First-principles data

Compound  Symmetry  Functional  Remark  Formation enthalpy [eV per atom]
Sc2AlBi3  P-6m2  GGA-PBE  -  -0.30
HfZr2SiO8  Cm  r²SCAN  -  -3.46
PdCo  R-3m  GGA-PBEsol  not the ground state; doubtful: it includes the strain energy of another functional's geometry  0.20
Ca2Fe5B4  Fmmm  GGA-PBE  -  -0.23